formula & symmetry & theory & remark & undoped electrical conductivity over relaxation time along the a axis at room temperature [×10¹⁸ per Ω m s] & undoped electrical conductivity over relaxation time along the a axis at 600 K [×10¹⁸ per Ω m s] & undoped electrical conductivity over relaxation time along the a axis at 900 K [×10¹⁸ per Ω m s] & conductivity-to-relaxation-time ratio (undoped, b direction, 300 K) [×10¹⁸ per Ω m s] & conductivity-to-relaxation-time ratio (undoped, b direction, 600 K) [×10¹⁸ per Ω m s] & conductivity-to-relaxation-time ratio (undoped, b direction, 900 K) [×10¹⁸ per Ω m s] \\
\hline
BaAu2GeTe4 & I222, no. 23 & r2SCAN with spin–orbit coupling & The undoped crystal's own electrons and holes change the coefficient by 10 μV/K or more up to 10¹⁹ per cm³ at 300 K, up to 10²⁰ at 600 K and up to 10²⁰ at 900 K, and the second set's often at heavier doping and lower temperature too. Those values hang on the overlap, and on giving electrons and holes the same relaxation time. r2SCAN can close a real gap. HSE06 gives these bands a gap of 0.11 eV & 2.5 & 4.1 & 6.0 & 4.0 & 6.6 & 9.3 \\